DFT results

compound & symmetry & system & theory & work function [eV] & observed \\
\hline
tetragonal BaPd$_{4}$Bi$_{2}$ & I4/mcm, No. 140 & (100) face & r²SCAN & 2.95 & - \\
tetragonal Ti$_{2}$Ni$_{2}$In & P4$_{2}$/mnm, No. 136 & (101) face, NM calculation & r²SCAN & 4.08 & - \\
anilite Cu$_{7}$S$_{4}$ & - & (112) face & r²SCAN & 5.29 & - \\
MnNiAl2 & P4/mmm & (110) surface & r²SCAN & 4.59 & - \\
cubic Os$_{3}$Si$_{7}$ & Im$\bar{3}$m, No. 229 & (110) face & r²SCAN & 4.72 & - \\
orthorhombic Pd$_{4}$Au$_{3}$ & Immm, No. 71 & (017) face & r²SCAN & 5.30 & - \\
trigonal MgNi$_{2}$Sn$_{2}$ & P$\bar{3}$m1, No. 164 & (01$\bar{1}$2) face, NM calculation & r²SCAN & 4.40 & - \\
tetragonal SrRh$_{2}$P$_{2}$ & I4/mmm, No. 139 & (001) face & GGA-PBEsol & 1.63 & - \\
Hf2Pt3Zn & P4mm & (110) surface & r²SCAN & 4.48 & - \\
tetragonal ScPt$_{2}$ & I4$_{1}$/amd, No. 141 & (001) face & r²SCAN & 4.48 & - \\
orthorhombic CuPS & Pnma, No. 62 & (011) face & r2SCAN+rVV10 & 5.32 & - \\
orthorhombic CsHg$_{3}$Bi & Cmcm, No. 63 & (001) face & r2SCAN+rVV10 & 3.66 & - \\
orthorhombic TaWB & Cmcm, No. 63 & (061) face & r²SCAN & 4.78 & - \\
CaCu4P2 & P42/mnm & (111) surface & r²SCAN & 3.51 & - \\
Na7Cd5 & C2/m & (201) surface & r2SCAN+rVV10 & 2.56 & - \\
hexagonal BaZnPb & P6$_{3}$/mmc, No. 194 & (10$\bar{1}$3) face & r2SCAN+rVV10 & 3.00 & - \\
La3Rh7Pd2 & R-3m & (10-14) surface & r²SCAN & 3.29 & - \\
Sc3TiPd4 & P4/mmm & (110) surface & r²SCAN & 3.64 & - \\
LuMn6Ge6 & P6/mmm & (10-11) surface & r²SCAN & 4.52 & - \\
corundum-type vanadium(III) oxide & - & (0001) face & r²SCAN & 3.39 & V2O3 (R-3c): work function 4.9 eV (average for clean surface) \\
TiP-type zirconium monophosphide & - & (10$\bar{1}$2) face & r²SCAN & 3.18 & - \\
orthorhombic Ca$_{3}$Au$_{2}$Bi & Pnma, No. 62 & (101) face & r2SCAN+rVV10 & 2.91 & - \\
orthorhombic Sc$_{3}$CuSi$_{2}$ & Pnma, No. 62 & (101) face & r2SCAN+rVV10 & 3.02 & - \\
monoclinic HfZr$_{5}$N$_{6}$ & C2/m, No. 12 & (10$\bar{1}$) face & r²SCAN & 2.15 & - \\
orthorhombic Nb$_{5}$Ge & Cmmm, No. 65 & (110) face & r²SCAN & 4.28 & - \\
Sc3MgAu4 & R-3m & (01-18) surface & r²SCAN & 3.75 & - \\
Hf2Ni3As3 & Pnma & (100) surface, no spin & r²SCAN & 3.86 & - \\
PtInGe & P4/nmm & (100) surface & r²SCAN & 4.55 & - \\
orthorhombic TlSn$_{2}$Se$_{3}$ & Immm, No. 71 & (103) face & r2SCAN+rVV10 & 4.40 & - \\
ε-Au$_{3}$In & - & (001) face & GGA-PBEsol & 4.93 & - \\
hexagonal manganese antimonide & - & (10$\bar{1}$0) face & r²SCAN & 4.64 & - \\
rhombohedral Pd$_{3}$Ge$_{4}$ & R$\bar{3}$m, No. 166 & (10$\bar{1}$1) face & r2SCAN+rVV10 & 4.73 & - \\